Al2AsSb (R3m, rhombohedral) / DFT (PBEsol) / hole conductivity effective mass (directional harmonic mean): 0.216 m_e / shear modulus (VRH average): 32.69 GPa / aggregate Young's modulus Y (VRH): 83.18 GPa / elastic constant C11: 109.4 GPa / elastic constant C12: 37.99 GPa
Sr2HfTiO6 (Amm2) / DFT (PBE) (remark: doubtful) / hole conductivity effective mass (directional harmonic mean): 1.380 m_e
YGaIn4N6 (Cm, monoclinic) / r2SCAN meta-GGA (remark: doubtful) / hole conductivity effective mass (directional harmonic mean): 1.841 m_e
SnSi2O6 (C222) / DFT (PBE) (remark: doubtful) / hole conductivity effective mass (directional harmonic mean): 1.946 m_e
SnGe5N8 (R-3m), -2.4% biaxial strain in the (11-20) plane, other dimensions held / r2SCAN meta-GGA (remark: doubtful) / hole conductivity effective mass (directional harmonic mean): 1.077 m_e
Pb2ZrBaO7 (Imma, orthorhombic) / LAK / hole conductivity effective mass (directional harmonic mean): 0.997 m_e
monoclinic hafnium dioxide (P21/c, monoclinic), [100]–[010] shear strain: +3.6% / DFT (PBE) / hole conductivity effective mass (directional harmonic mean): 2.401 m_e / strain energy Es: 6.189 meV atom⁻¹ / shear component of the stress tensor: 4.702 GPa
GeSb2S2Te2, 2D sheet, -0.8% equibiaxial in-plane strain / r2SCAN meta-GGA / hole conductivity effective mass (directional harmonic mean): 2.933 m_e
BaHI (barium hydride iodide) (P4/nmm, tetragonal), [100]–[001] shear strain: +2.25% / DFT (PBE) / hole conductivity effective mass (directional harmonic mean): 0.701 m_e / strain energy Es: 0.793 meV atom⁻¹ / shear component of the stress tensor: 0.373 GPa
Pb2AlNbO6 (Pmm2) / DFT-LDA / hole conductivity effective mass (directional harmonic mean): 0.449 m_e
BaO6BrCl (Cc, monoclinic), +2.4% (010) biaxial strain / PBE+D3 (remark: doubtful) / hole conductivity effective mass (directional harmonic mean): 5.958 m_e
SnZrO4 (C2, monoclinic) / mBJ (remark: doubtful) / hole conductivity effective mass (directional harmonic mean): 4.445 m_e
MgCa2TeO6 (Fm-3m) / DFT (PBE) (remark: doubtful) / hole conductivity effective mass (directional harmonic mean): 1.090 m_e
TiZrSrBaO6 (Pmm2, orthorhombic), uniaxial [001] strain of +1.5% / DFT (PBEsol) (remark: doubtful) / hole conductivity effective mass (directional harmonic mean): 1.288 m_e
InGaZnO4 (IGZO) (R3m, rhombohedral), +2% (0001) biaxial strain / DFT (PBE) (remark: doubtful) / hole conductivity effective mass (directional harmonic mean): 0.966 m_e
Al2Sc3YN6 (Pmm2, orthorhombic) / DFT (PBE) / hole conductivity effective mass (directional harmonic mean): 0.387 m_e